Simulation summary

When Cd3STe2 (space group I-4m2) (+2% biaxial strain in the (100) plane, other dimensions held) is calculated with PET-OMAD-S (machine-learned potential), the E_strained − E_unstrained is 7.648 meV/atom and the average of the two in-plane principal stresses (tension taken as positive) is 1.913 GPa.